First-principles data

When Na2BaH3I in I4mm is calculated with HSE, the theoretical min. direct gap is 4.11 eV.